Calculations on single Pd atom on freestanding 1T-TiS2 monolayer with one S vacancy in the top S layer with rev-vdW-DF2 on r2SCAN+rVV10 geometries (remark: not checked against measurements; assumes that the spin changes freely) yield a ΔE‡ for downward passage through the sheet, relative to the landing site on the upper face of 1.09 eV and an energy barrier for penetration through the sheet from below, measured from the landing site of 1.10 eV.
With HSE06-D3(BJ)//r2SCAN+rVV10, we obtain for the reaction Hf* + 4 F* + 2 CH3OH(g) → Hf vacancy + HfF2(OCH3)2(g) + 2 HF(g) at a top Hf atom (originally bonded to 5 F and 1 O) on a-HfO2 with 6.7 F/nm² (1.19 nm² cell) (remark: r2SCAN+rVV10 missed its lab check on which materials etch; one patch of a glass that a learned potential made; the surface is metastable, as it has a lower form) an energy change of the overall reaction per etched atom of 4.69 eV.
Calculations on Ge on the Ga site (Ge_Ga) in gallium(III) phosphide with HSE06 (remark: a lower state may be missing; a charge may not be stable; this method missed its lab check on levels) yield a ZPL (h⁺ capture at q = 0) of 1.99 eV, a relaxation energy E_rel (hole capture, initial charge 0) of 0.24 eV, a mean phonon energy Eph for capture of a hole by the 0 charge state of 38 meV, a lower-bound Huang-Rhys factor for capture of a hole by the defect with charge 0 of 6.3, a ΔEb (classical, nonradiative hole capture, q = 0) of 3.28 eV and a peak photon energy emitted if hole capture by the 0 charge state is radiative of 1.76 eV.
Calculations on near-interfacial V_O in an amorphous HfO2/In2O3 bilayer, both layers amorphous (6.5 Å into the amorphous In2O3 from interface 1) with HSE06 (remark: one site in one model; shallow levels aren't counted; a lower structure may be missing) yield a Fermi-level-independent charge state in the band gap of amorphous In2O3 of 2 e.
Calculations on RhLa (space group Cmcm) (r2SCAN structure, axes a < c < b) with PBEsol yield an average Fermi velocity of 5.14 ×10⁵ m/s.
With PBEsol ΔSCF on r2SCAN+rVV10 geometries, we obtain for a Cl atom (in AlCl2H5HfN3; bonded to Al) of the adsorbed product of the step Hf-N-H* + AlCl3 → Hf-N-AlCl2* + HCl (earlier: HfCl4 binds at N-H and loses Cl as HCl, then NH3 replaces the grafted group's Cl with NH2, releasing HCl (three times)) on β-Si3N4(0001) surface with 6.0 NH2 and 6.0 NH groups per nm² (coverage 0.67 per nm²) (remark: not checked against measurements; the product may have lower forms) a Cl 2p3/2 core-level shift (CLS) from the line of Cl bound to Al in gas-phase AlCl3 of -3.84 eV.
With PBEsol ΔSCF on r2SCAN+rVV10 geometries, we obtain for a surface Ru atom (bonded to 6 Al and 4 Ru, and to Sn of the adsorbate; level with the adsorbate-free surface's top heavy atom) beside intact adsorbed SnCl4 on clean RuAl(110) (coverage 1.00 per nm²) (remark: its lab check passed, but had no case like this; partly dissociated, with a bond stretched by over 18%; its calibration, in a metal, may not carry over; at best metastable, as a reacted form is lower) a Ru 3d5/2 BE (vs. EF, one-point calibration to experiment) of 278.74 eV.
With r2SCAN + harmonic transition-state theory, we obtain for near-interfacial V_O in an amorphous HfO2/SiO2 bilayer, both layers amorphous (2.0 Å into the amorphous HfO2 from interface 1, total charge 0, reaction: among the atoms of the O vacancy + H2, a step that breaks Hf-H, Hf-O, Hf-H, Hf-O, Hf-O and Hf-H and forms Hf-O, Hf-H, Hf-O, Hf-O, Hf-O, Hf-O, Hf-H, Hf-H and O-Si) (remark: one path at one site in one model; a more direct path may be much lower; may include a change elsewhere in the stack; a doubtful saddle; no saddle lies above both ends; only H's modes are counted; no tunnelling; not checked against measurements) a H/D KIE for the reverse step at 125 °C of 1.6 and a H/D KIE for the reverse step at 400 °C of 1.2.
Calculations on the gas-phase dissociative electron attachment e⁻ + TiEtCl2 → TiCl2 + C2H5⁻ with CCSD(T)//ωB97X-D3(BJ) (remark: not checked against measurements) yield an Eth (thermochemical, 0 K) of 2.73 eV.
Calculations on a Sb monomer at a close-packed step on Mo(110) with transition-state theory on r2SCAN+rVV10 (remark: this method missed its lab check on barriers; the slab's magnetism may be an artefact; the prefactor is assumed, and may be tenfold off) yield a single-path rate of adatom descent at the step via atomic exchange at 25 °C of 5.8e-06 s⁻¹, a single-path rate of adatom descent at the step via atomic exchange at 100 °C of 0.019 s⁻¹, a single-path rate of adatom descent at the step via atomic exchange at 250 °C of 200 s⁻¹ and a single-path rate of adatom descent at the step via atomic exchange at 400 °C of 33000 s⁻¹.
With LAK on r2SCAN geometries, we obtain for an In atom (bonded to 4 O; 3.31 Å from the defect) at interstitial H (charge -1; as H on metal; nearest metals In at 1.8 Å, Ga at 2.7 Å, Zn at 2.8 Å, Ga at 3.1 Å and In at 3.3 Å) in low-density amorphous InGaZnO4 (4.75 g/cm³) (remark: such values missed their lab check, which had only other elements; a learned potential made the glass; usually not the lowest form at this charge) a ¹¹⁵In C_Q of 218 MHz.
With HSE06-D3(BJ)//r2SCAN+rVV10, we obtain for the etch step (*O)3Si(CF3) + H2O(g) → (*O)2Si(CF3)(OH) + *OH (H2O breaking the Si-O back bond) on hydroxylated (101) face of α-cristobalite (SiO2) bearing 4.9 Q³ silanols per nm² (1.63 nm² cell) (remark: r2SCAN+rVV10 missed its lab check on barriers; a higher saddle may lie on the way) an energy barrier from the adsorbed reactants to the transition state of 1.52 eV, an energy of the transition state with respect to the infinitely separated reactants of 0.98 eV and an Ea (reverse) of 0.94 eV.
With CCSD(T)//PBE0-D3(BJ), we obtain for the gas-phase reaction Al(OiPr)3 → AlH(OiPr)2 + Me2CO (remark: not checked against measurements; the saddle lies below the separated products) a ΔH‡_298K for a single step of 152.3 kJ mol⁻¹.
With r2SCAN+rVV10, we obtain for Zr-doped wurtzite AlN with Zr on 6.25% of cation sites and charge-compensating vacancies on 2.08% of cation sites ((0001) film at -1% biaxial strain, one quasi-random Al44Zr3N48 cell) (remark: this method missed its lab check) an ε∞ (E ⊥ c) of 4.43 and an εzz^∞ (z ∥ c) of 4.66.
Calculations on the gas-phase oxidative addition Ru(dmbd)(CO)2 + CH3OH → RuH(CH3O)(dmbd)(CO)2 (dmbd: 2,3-dimethylbutadiene) with ωB97M-V//ωB97X-D3(BJ) yield an Eckart κ(T) for the highest transition state at T = 100 °C of 2.3, an Eckart κ(T) for the highest transition state at T = 200 °C of 1.6, an Eckart κ(T) for the highest transition state at T = 300 °C of 1.4 and an Eckart κ(T) for the highest transition state at T = 400 °C of 1.3.
With r2SCAN+rVV10, we obtain for one Ti atom on free-standing monolayer 1H-WS2 with O in place of one S of the upper face (at the transition state for passing through) a vertical displacement from the sheet midplane, upward positive of 0.64 Å, a net atomic charge of Ti from Bader analysis of 1.52 e, a Hirshfeld-partitioned spin magnetization on Ti of 0.00 μB, a spin moment of the whole cell (N↑ − N↓) of 0 μB, a shortest Ti–O distance d_min of 1.85 Å and a shortest Ti–S distance d_min of 2.41 Å.
Calculations on O at an interstitial site (O_i) in calcium fluoride (space group Fm-3m) with HSE06 (remark: a lower state may be missing; the guest may have taken a host atom's site; this method missed its lab check) yield a q_min (lowest stable charge state) of -2 e.
With PBE0-D3(BJ)/SMD//B3LYP-D4, we obtain for Ge–O bond cleavage in GeH(GeH3)2–OH (germanium cluster model) by HCl in aqueous solution (3 further explicit waters, etchant at 1 mol/L, its parts already together, associative path) (remark: this method missed its lab check) a Gibbs free energy of activation ΔG‡ at 25 °C for the greatest climb from the reactants or any previously reached minimum of 22.1 kJ mol⁻¹ and a log10 of the pseudo-first-order Eyring rate constant per bond in s⁻¹ at 25 °C and 1 mol/L preassociated etchant of 8.9.
Calculations on an In atom (bonded to 6 O; to 7 O without the defect; 2.37 Å from the defect) at an O vacancy holding one H (charge -1; as H on metal; the missing O was bonded to 3 In and 1 Zn; nearest metals Ga at 1.6 Å, In at 1.7 Å, In at 2.4 Å, Zn at 3.0 Å and In at 3.6 Å) in amorphous multicomponent oxide with In, Ga and Zn cations in a mole ratio of 2:1:1 with r2SCAN (remark: not checked against measurements; a learned potential made the glass; metals trap two of the electrons, and in HSE06 such forms are almost never as stable as charge +1; without the cell's charged background, about 0.2 eV higher per unit of positive charge; with the core hole its sign may differ) yield an initial-state chemical shift of the In 1s binding energy from its mean in the defect-free film of -0.33 eV and an initial-state indium 1s core-electron binding energy minus that of the same atom without the defect of -0.10 eV.
Calculations on magnesium-doped ZrO2 in the polar Pca2_1 phase, Mg on 6.25% of cation sites with compensating V_O on 3.12% of O sites ((111) film at 0% biaxial strain, one quasi-random Zr30Mg2O62 cell, single domain, axis 1 the long one and 3 along the polarization as counted from fluorite) with r2SCAN (remark: not checked against measurements) yield a C44 of 66 GPa, a C55 of 64 GPa and a C66 of 89 GPa.
With PBEsol, we obtain for the asymmetric (-3 -4 1)/(1 2 -1) GB (θ = 88°) in TiSi with the FeB structure (remark: not checked against measurements) a grain-boundary energy γGB of 1.32 J m-2.
With HISS + transition-state theory with a kT/h prefactor, we obtain for an O vacancy near the interface of HfO2/SiO2 on Si(001) (2.1 Å into the amorphous SiO2 from interface 3, the second interface of SiO2 with HfO2, total charge 0, reaction: Si-Si + H2 → Si-H + H-Si) (remark: one path at one site in one model; may include a change elsewhere in the stack; not checked against measurements) a decadic logarithm of the forward rate constant in 1/s, corrected for zero-point energy, at 125 °C of -13.2, a decadic logarithm of the forward rate constant in 1/s, corrected for zero-point energy, at 400 °C of -2.3, a common logarithm of the zero-point-corrected back-reaction rate in s⁻¹ at 125 °C of -34.2 and a common logarithm of the zero-point-corrected back-reaction rate in s⁻¹ at 400 °C of -14.7.
Calculations on the reaction Hf(hfac)2* + 2 F* → Hf vacancy + HfF2(hfac)2(g) at a top Hf atom (originally bonded to 6 F) on glassy HfF4 (1.39 nm² cell) with RPBE//r2SCAN+rVV10 (remark: not checked against measurements; a state may be metastable; one site of one small amorphous model) yield an energy change on desorption of the etch product of -0.95 eV.
With HSE06-D3//r2SCAN+rVV10, we obtain for AlMe3 adsorbed on hydroxylated α-Al2O3(0001), with 5.1 terminal OH and 5.1 bridging OH per nm² (coverage 0.73 per nm², intact) (remark: not checked against measurements; counts from the monomer, though the vapour can be largely dimers) an Ead (negative values indicate attraction to the surface) of -1.47 eV.